compound & space group & system & theory & result \\
\hline
Ca₄N₃Zr & P2₁/m & - & DFT-r2SCAN & density ρ 3.10 g/cm3; E_coh 4.69 eV atom⁻¹; electronic density of states at the Fermi level N(EF) 0.181 per eV per atom \\
BBe₂CuS₄ (001) & Pnma & - & r²SCAN+rVV10 & surface formation energy 0.60 J m-2 \\
Al₃As₄InSeZn & R3m & temperature: 300 & Boltzmann equation in r²SCAN & average κL (r2SCAN, 300 K) 16.4 W/mK; lowest directional κL at 300 K (r2SCAN, phonon BTE) 9.86 W/mK; κL anisotropy (max/min) at 300 K from the r²SCAN phonon BTE 1.99; mean phonon Γ/ω at 300 K (r2SCAN BTE) 0.78 %; proportion of κL due to wave-like phonon tunnelling at 300 K (Boltzmann equation, r2SCAN) 0.59 % \\
AlCa₂Li & Fm-3m & - & DFT-r2SCAN & density ρ 1.72 g/cm3; E_hull (compound itself excluded from the hull) -2 meV atom⁻¹; E_coh 2.51 eV atom⁻¹; electronic density of states at the Fermi level N(EF) 0.63 per eV per atom \\
Al₂MgO₆Si & R3 & - & DFT-r2SCAN & enthalpy of formation -3.08 eV atom⁻¹ \\
MgO₁₁Ta₄ & C2 & - & DFT-r2SCAN & theoretical band-gap energy 3.12 eV \\
TcF4 & I4/mmm & - & optB86b-vdW & magnetic moment per atom 0.00 μB per atom \\
Cr₄La₃O₁₆Y & P1 & - & r²SCAN+U & K0 107 GPa \\